Calculated properties

## subsurface O_i at the Si-terminated hexagonal MoSi₂(101̄1) surface, weakest-bound O at 9.8 atoms/nm² (7/cell), most stable site at 2.15–4.3 Å depth, others still adsorbed
rev-vdW-DF2 results
remark: the layer reconstructs the surface, and other reconstructions may be lower
perpendicular height of oxygen measured from the outermost atoms of the clean surface: -2.94 Å
nearest-neighbor O–Si distance: 1.70 Å
nearest-neighbor O–Mo distance: 2.02 Å
distance d_O–O to the nearest neighbouring O of the overlayer: 4.14 Å
atoms-in-molecules (AIM) charge of oxygen: -1.42 e

## transition state for O diffusion into Ru(101̄0), 4.3 at./nm² of adsorbed O (3 per simulation cell), path linking the weakest-bound atom's most stable surface and subsurface (to 2.15 Å depth) sites, others as surface spectators
rev-vdW-DF2 results
remark: the saddle leads to a state with another adatom moved
perpendicular height of oxygen measured from the outermost atoms of the clean surface: -0.55 Å
nearest-neighbor O–Ru distance: 1.98 Å
distance d_O–O to the nearest neighbouring O of the overlayer: 2.47 Å
atoms-in-molecules (AIM) charge of oxygen: -0.89 e

## subsurface interstitial O under the W(100) surface, 1.2 O atoms/nm², most stable site up to 2.15 Å deep
rev-vdW-DF2 results
perpendicular height of oxygen measured from the outermost atoms of the clean surface: -2.75 Å
nearest-neighbor O–W distance: 2.01 Å
atoms-in-molecules (AIM) charge of oxygen: -1.26 e